DFT results

compound  system  theory  remark  result
interfacial Ge dangling bond (Si₂Ge back-bonds) at SiO2 on unstrained Si0.5Ge0.5(001)  d_int = 0.5 Å (in Si0.5Ge0.5, from interface #2)  HSE06  one site in one model; this method failed its lab check on Si and SiC  optical (vertical) defect level for charge 0 → -1, referenced to the valence band edge of Si0.5Ge0.5 0.70 eV; lattice relaxation energy following the vertical 0 → -1 transition 0.55 eV; ΔQ (0/-1) 4.7 amu^½ Å
Ge vacancy near the interface of pseudomorphic Si0.5Ge0.5 on Si(001)  at a depth of 4.9 Å in the Si0.5Ge0.5 from interface 1, with 2 Ge + 2 Si as nearest neighbors  HSE06  one site in one model; this method missed its lab check  optical (vertical) defect level for charge 0 → -1, referenced to the valence band edge of Si0.5Ge0.5 0.53 eV; lattice relaxation energy following the vertical 0 → -1 transition 0.15 eV; optical (vertical) defect level for charge -1 → 0, referenced to the valence band edge of Si0.5Ge0.5 0.24 eV; lattice relaxation energy following the vertical -1 → 0 transition 0.14 eV; ΔQ (0/-1) 2.8 amu^½ Å